{"formula": "monoclinic ordered In0.6Ga0.4P0.8As0.2", "sg": "Cm, #8", "case": "Pb_Ga (site 2 of 2), 1 in 6", "xc": "BEEF-vdW", "remark": "doubtful: it includes the strain energy of another functional's geometry", "substitution energy [eV]": 1.6}
{"formula": "tetragonal Ta8Au", "sg": "I4/mmm, #139", "case": "(110) surface, 6.8 Å film", "xc": "HSE06", "calculated VBM–CBM gap [eV]": 0.0}
{"formula": "orthorhombic CdHg2SeTe2", "sg": "Imm2, #44", "xc": "PBEsol", "remark": "without LO-TO splitting", "highest-frequency Γ mode without LO–TO splitting [cm⁻¹]": 167}
{"formula": "CsCl-type UAs", "case": "(110) surface, 7.3 Å film", "xc": "LDA", "remark": "doubtful: it includes the strain energy of another functional's geometry", "E_surf [J/m2]": 1.3}
{"formula": "orthorhombic MoRh2", "sg": "Cmcm, #63", "case": "O_i^0, 36-atom cell", "xc": "r2SCAN", "average DOS within approximately ±0.4 eV of the Fermi level [states/eV per atom]": 0.721}
{"formula": "B20 NiSi", "sg": "P213", "case": "Nb substituting for Si, 1 in 16", "xc": "PBEsol", "substitution energy [eV]": 0.3}
{"formula": "theta-Al2O3", "sg": "C2/m", "case": "Au substituting for Al (6-fold site), 1 in 12", "xc": "HSE06", "calculated E_gap (HOMO-LUMO) [eV]": 3.080}
{"formula": "cubic AgCuSn", "sg": "F-43m, #216", "case": "(110) surface, 8.6 Å film", "xc": "r2SCAN", "E_surf [J/m2]": 0.9}